DFT results

* Ga2Pt2La (space group I4/mmm): DFT-r2SCAN quadrupole coupling size (Ga) 5.49 MHz, highest NQR line (Ga) 2.75 MHz
* Rb2BeGeSe4 (space group Fddd): r2SCAN+rVV10 quadrupole coupling size (Be) 0.062 MHz, highest NQR line (Be) 0.033 MHz, field gradient Vzz (Ge) -0.21 ×10²¹ V/m², field gradient's asymmetry (Ge) 0.67, quadrupole coupling size (Ge) 0.974 MHz, highest NQR line (Ge) 0.156 MHz
* Ga2In2Mg (space group P4/mbm): DFT-r2SCAN quadrupole coupling size (In) 76.5 MHz, highest NQR line (In) 12.1 MHz, field gradient Vzz (Ga) -2.95 ×10²¹ V/m², field gradient's asymmetry (Ga) 0.99, quadrupole coupling size (Ga) 12.2 MHz, highest NQR line (Ga) 7.03 MHz
* CoNiMg14O16 (space group P4/mmm): r2SCAN+U quadrupole coupling size (Co) 109 MHz, highest NQR line (Co) 23.4 MHz
* InNb2B (space group R-3m): DFT-r2SCAN quadrupole coupling size (In) 450 MHz, highest NQR line (In) 75.0 MHz, field gradient Vzz (B) 0.04 ×10²¹ V/m²
* InAgSrBa (space group Amm2): DFT-r2SCAN quadrupole coupling size (In) 164 MHz, highest NQR line (In) 26.2 MHz
* Pd5Mn2V (space group Pbam): DFT-r2SCAN quadrupole coupling size (Mn) 5.84 MHz, highest NQR line (Mn) 1.70 MHz
* Pt6BBi2 (space group C2/m): DFT-r2SCAN quadrupole coupling size (Bi) 104 MHz, highest NQR line (Bi) 16.6 MHz